At the DFT-PBEsol level, SeSn$_3$Te$_2$ (10$\bar{1}$0) (space group P$\bar{3}$m1, trigonal) (15.1 Å film) (remark: doubtful: the gap is so narrow that the bands may be crossed or inverted) shows a calculated lowest direct band-gap energy E$_{dir}$ of 0.107 eV. At the DFT-PBE level, La2Ni8AlGa (space group P-6m2) shows a calculated bandgap energy of 0.00 eV. According to DFT (LDA), a (110) film of AlCu (about 14 Å thick, with Sn for the outermost Al) has a DOS within ~0.2 eV of E$_F$ of 0.319 states/eV per atom. According to DFT (LDA), CN$_2$NbTa$_2$ (010) (space group Amm2, orthorhombic) (18.3 Å film) (remark: doubtful: it includes the strain energy of another functional's geometry) has a surface energy of 3.68 J/m^2. According to r2SCAN+D3(BJ), a sheet of ZnSiCS (space group R3m) (3 layers) (remark: doubtful) has a workfunction of 3.74 eV. According to DFT-PBEsol, a neutral In vacancy in ordered InSb$_{0.75}$P$_{0.25}$ (space group P$\bar{4}$3m, cubic) (32-atom cell, from the pure elements) (remark: doubtful) has a defect formation energy of 1.92 eV. According to DFT-PBE, InLiO (110) (space group P4/mmm, tetragonal) (4.3 Å film) has a DOS within ~0.2 eV of E$_F$ of 0.229 states/eV per atom. According to PET-OMAD-S+D3(BJ) (machine-learned potential), a sheet of ordered W$_{0.4}$Mo$_{0.6}$S$_{0.6}$Se$_{1.4}$ (space group Cm, monoclinic) (1 layer) has a cleavage energy E$_{cl}$ of 0.87 J/m^2. At the PET-MAD-S 1.6 (machine-learned potential) level, As$_4$Ca$_3$In$_2$ (001) (space group Pnnm, orthorhombic) (8.7 Å film) shows a surface energy of 0.89 J/m^2. According to DFT-PBE, a neutral As vacancy (site 2 of 4) in Al$_5$As$_7$Ga$_2$ (space group P1, triclinic) (28-atom cell, from the pure elements) (remark: doubtful: it includes the strain energy of another functional's geometry) has a defect formation energy of 3.52 eV. At the DFT-PBEsol level, a Sb-on-Ge substitution (next to 6 Pd and 3 Ti) in GePdTi (space group P$\bar{6}$2m, hexagonal) (1 in 9) shows a substitutional energy of 0.57 eV. According to PBE+D3(BJ), a sheet of Hf$_2$S$_6$Zr (space group R$\bar{3}$, rhombohedral) (2 layers) has an average nearest-neighbour interatomic distance of 2.545 Å, a separation of the outermost nuclei along the surface normal of 8.696 Å and an average layer spacing d$_{avg}$ of 5.777 Å. At the DFT (r2SCAN) level, a neutral Br interstitial in Ca2NBr (space group R-3m) (under +2.25% of biaxial strain in the (0001) plane (on the ordered crystal's own axes), 28-atom cell) shows a calculated energy gap between occupied and unoccupied states of 1.831 eV. According to revPBE, NiSi$_2$Zr (100) (space group Pmn2$_1$, orthorhombic) (7.7 Å film) has a DOS within ~0.2 eV of E$_F$ of 0.339 states/eV per atom. At the DFT (LDA) level, Al$_2$InN$_4$Y (space group Cmmm, orthorhombic) (remark: doubtful: it includes the strain energy of another functional's geometry) shows a heat of formation of -0.98 eV/atom. According to rev-vdW-DF2, the (110) surface of rock-salt SnSe (space group Fm-3m) (10.5 Å film) (remark: doubtful) has a workfunction of 4.35 eV. Measurements on SnSe (Pnma) find a work function of 3.9 eV.